Simulation summary

## Hf3SnO8 (Immm)
r²SCAN+rVV10 results
shear modulus: 104 GPa
Young's modulus (Y): 271 GPa

## trigonal barium zincate (#152)
r²SCAN+rVV10 results
shear modulus: 36 GPa
Young's modulus (Y): 97 GPa